Simulation summary

| compound | symmetry | method | energy of formation [eV/atom] |
|---|---|---|---|
| In₄Sn₃O₁₂ | P-1, no. 2 | r2SCAN meta-GGA | -1.82 |
| Cs₄ZrTe₄ | P-1, no. 2 | r²SCAN+rVV10 | -1.28 |
| Ba2Mg6Sn3 | P-62m | r2SCAN meta-GGA | -0.43 |
| Cs₂TiS₃ | Cmcm, no. 63 | r²SCAN+rVV10 | -1.66 |
| Sc₂Rh₃Zn | P-3m1, no. 164 | r2SCAN meta-GGA | -0.94 |
| CdI2-type HfSe₂ | - | vdW-DF-cx | -1.33 |
| Hf₂Ni | I4/mcm, no. 140 | r2SCAN meta-GGA | -0.32 |
| YFe₂Si₂ | I4/mmm, no. 139 | r2SCAN meta-GGA | -0.58 |